Simulation summary

Within DFT (PBEsol), Cd₂Mg₄S₅Se [R3m] is found to have a c13 of 40.56 GPa, a c33 of 85.97 GPa, a c44 of 15.30 GPa, a ν_VRH of 0.362, a longitudinal wave velocity of the polycrystalline aggregate of 4.946 km s⁻¹ and an isotropic aggregate V_S of 2.297 km s⁻¹.

ZnPbSb2 [I-42d] was studied in r2SCAN meta-GGA, where its formation enthalpy equals -0.03 eV atom⁻¹.

Within HSE06 hybrid DFT, Ca₂IrPt₃ [R3̄m] is found to have a c33 of 291.6 GPa, a c44 of 71.32 GPa, a ν_VRH of 0.286, a longitudinal wave velocity of the polycrystalline aggregate of 4.462 km s⁻¹, an isotropic aggregate V_S of 2.441 km s⁻¹ and a Θ_D (elastic) of 307.1 K.

La₃Mg₂Ga [P3̄m1] was studied in HSE06 hybrid DFT, where its density of electronic states g(E) within roughly 0.2 eV on either side of the Fermi level equals 0.820 states/eV per atom, its G_VRH equals 26.13 GPa, its polycrystalline Young's modulus (Hill) equals 64.32 GPa, its c11 equals 82.22 GPa, its c12 equals 23.37 GPa and its c13 equals 13.47 GPa.

Within r²SCAN+D3(BJ), Na₂PbOTe [P4/mmm] is found to have a strong-absorption onset (α = 10 μm⁻¹) of 1.025 eV, a R(589 nm) of 37.31 %, a 589 nm refractive index of 3.799, an Im(ñ) at 589 nm of 1.099, a 193 nm refractive index of 1.619 and an Im(ñ) at 193 nm of 1.327.

Within PET-OMat-S (machine-learned potential), Y₄LaAl₅ [P4/mmm] is found to have a c44 of 62.48 GPa, a ν_VRH of 0.277, a longitudinal wave velocity of the polycrystalline aggregate of 4.888 km s⁻¹, an isotropic aggregate V_S of 2.714 km s⁻¹ and a Θ_D (elastic) of 311.5 K.

Within MACE-MPA-0 (machine-learned potential), Lu₂AuZn [Pm] (remark: without LO-TO splitting) is found to have a highest-frequency Γ mode without LO–TO splitting of 139 cm⁻¹.

CrSe2 [Pa-3] was studied in TM, where its cell volume per atom equals 18.2 A^3/atom.

Within DFT (PBEsol), Ga4Al3PAs6 [R3m] (-1.5% uniaxial strain along [0001]) is found to have a lowest Γ-point phonon frequency excluding acoustic modes (imaginary reported as negative) of 36.08 cm⁻¹.

Within r2SCAN meta-GGA, CaMg₅Se₆ [C2/m] (+1% biaxial strain parallel to (100)) is found to have a unit cell dimension a of 6.776 Å, a length of lattice vector b of 11.91 Å, a lattice constant c of 6.868 Å, a mass per unit volume of 4.045 g/cm³, a nearest-neighbor distance averaged over all atoms of 2.723 Å and a minimum distance from Ca to its nearest neighbors of 2.885 Å.

Within HSE06 hybrid DFT, Hg₂ZnCd₃Se₆ [P1] is found to have a mass per unit volume of 6.297 g/cm³, a nearest-neighbor distance averaged over all atoms of 2.582 Å, a unit cell dimension a of 7.439 Å, a length of lattice vector b of 7.448 Å, a lattice constant c of 7.446 Å and an average distance from Zn to its 4 nearest neighbors of 2.494 Å.

Within r²SCANh, RbKPdBr4 [Pmmm] is found to have a calculated bandgap of 2.39 eV.

Within r²SCAN+SOC, Sr₃Ga₄ [Immm] is found to have a formation enthalpy of -0.53 eV atom⁻¹.

Pt3IrSi2 [Cm] was studied in vdW-DF3-opt2, where its density of electronic states g(E) within roughly 0.2 eV on either side of the Fermi level equals 0.183 states/eV per atom.

CaMg3Au4 [P4/mmm] was studied in PET-MAD-S 1.6 (machine-learned potential), where its formation enthalpy equals -0.63 eV atom⁻¹.

Within r2SCAN meta-GGA, Cs₂KPdCl₅F [Cm] is found to have a lowest Γ-point phonon frequency excluding acoustic modes (imaginary reported as negative) of 33.64 cm⁻¹.

Within r²SCAN+D3(BJ), Zr₂Sn₂PtS₁₀ [P3̄m1] (at a pressure of 0.5 GPa) is found to have a cell volume per atom of 21.6 A^3/atom.

Within r2SCAN meta-GGA, SrMgNI [P63mc] is found to have an electron band mass of 0.23 mₑ.

Ba₂LaSbO₆ [Fm3̄m] was studied in MACE-MPA-0 (machine-learned potential), where its cell volume per atom equals 16.7 A^3/atom.

Sc₂InGaN₄ [Cmmm] was studied in r²SCAN+SOC (remark: doubtful: it includes the strain energy of another functional's geometry), where its formation enthalpy equals -1.05 eV atom⁻¹.

MoCu₂Al [Cmmm] was studied in r2SCAN meta-GGA, where its unit cell dimension a equals 3.920 Å, its length of lattice vector b equals 3.915 Å, its lattice constant c equals 6.815 Å, its mass per unit volume equals 7.940 g/cm³, its nearest-neighbor distance averaged over all atoms equals 2.548 Å and its average distance from Mo to its 12 nearest neighbors equals 2.722 Å.

RuSn [P63/mmc] was studied in r2SCAN meta-GGA, where its density of electronic states g(E) within roughly 0.2 eV on either side of the Fermi level equals 0.695 states/eV per atom and its average Fermi velocity equals 5.202 10⁵ m/s.

ZrNb5 [Cmmm] (at 7.5 GPa) was studied in DFT (PBEsol), where its density of electronic states g(E) within roughly 0.2 eV on either side of the Fermi level equals 1.488 states/eV per atom.

Within DFT (PBEsol), RbCdAs [P4/nmm] is found to have a lowest Γ-point phonon frequency excluding acoustic modes (imaginary reported as negative) of 54.52 cm⁻¹.